Formula & Case & Method & Remark & Result \\
\hline
α-cristobalite SiO2(101) with 4.9 NH2 per nm² & etch step (*O)SiF3 + HF(g) + HF(g) → *OH + HF(g) + SiF4(g) (HF breaking the last Si-O back bond, with a second HF as the proton's relay; once the site has reacted with 2 HF), 1.63 nm² cell & transition-state theory on r2SCAN+rVV10 & this method missed its lab check on barriers; a higher saddle may lie on the way; a lower path may exist; a proton is already shared or passed in the adsorbed state; other bonds change too; the surface is metastable, as it has a lower form & log10 of the rate constant of crossing the barrier in s⁻¹ (from the adsorbed state, 25 °C) -15.5; log10 of the rate constant of crossing the barrier in s⁻¹ (from the adsorbed state, 250 °C) -3.2; log10 of the rate constant of crossing the barrier in s⁻¹ (from the adsorbed state, 600 °C) 3.4 \\
amorphous InGaZnO4 with 6.9 OH per nm² & reaction O-H* + GaCl3 → O-GaCl2* + HCl (first ligand exchange), 1.16 nm² cell & transition-state theory on rev-vdW-DF2//r2SCAN+rVV10 & r2SCAN+rVV10 missed its lab check on barriers; one patch of a glass that a learned potential made; the products lie above the transition state & log10 of the rate constant of crossing the barrier in s⁻¹ (from the adsorbed state, 100 °C) -2.5; log10 of the rate constant of crossing the barrier in s⁻¹ (from the adsorbed state, 200 °C) 0.7; log10 of the rate constant of crossing the barrier in s⁻¹ (from the adsorbed state, 300 °C) 2.8; log10 of the rate constant of crossing the barrier in s⁻¹ (from the adsorbed state, 400 °C) 4.2 \\
β-Si$_3$N$_4$(0001) surface with 6.0 NH$_2$ groups and 6.0 NH groups per nm² & etch step (*N)2(*NH)Si(OCH3) + HF(g) → (*N)2(*NH)SiF + CH3OH(g) (HF replacing OCH3), 1.50 nm² surface cell & transition-state theory on r2SCAN+rVV10 & this method missed its lab check on barriers & log10 of the rate constant of crossing the barrier in s⁻¹ (from the adsorbed state, 25 °C) -22.8; log10 of the rate constant of crossing the barrier in s⁻¹ (from the adsorbed state, 250 °C) -7.9; log10 of the rate constant of crossing the barrier in s⁻¹ (from the adsorbed state, 600 °C) 0.0 \\
(001)-(2×1) surface of Ge, clean away from the reaction site & reaction SiCl3* → SiCl2* + Cl* (decomposition of an adsorbed fragment; the group's Cl moves to a surface Ge atom that is two bonds from its site, and its Si atom bonds to a surface Ge atom that is two bonds from its site) at the two atoms of one dimer (Ge-SiCl3 and Ge-Cl), 2.56 nm² surface cell & transition-state theory on HSE06-D3(BJ)//r2SCAN+rVV10 & r2SCAN+rVV10 missed its lab check on barriers; a state with two lone dangling bonds may have a lower, spin-polarized form; the saddle may be that of another motion; this method's largest rise lies between other states & log10 of the rate constant of crossing the barrier in s⁻¹ (300 °C) 2.4; log10 of the rate constant of crossing the barrier in s⁻¹ (400 °C) 4.0; log10 of the rate constant of crossing the barrier in s⁻¹ (500 °C) 5.2 \\